First-principles data

Q: What does r2SCAN meta-GGA give for ordered Sr0.5Ca0.5PdP in Pmm2 (remark: doubtful: the cell and its end members may not have kept one structure)?
A: The ΔE_mix vs. Pmc21 CaPdP and Pmc21 SrPdP is 13.58 meV/atom.